First-principles data

Within DFT (r2SCAN), In4HgSeTe2 (space group P2/m) (at 1 GPa) is found to have a lowest zone-centre optic mode frequency (negative when imaginary) of 31.63 cm^-1.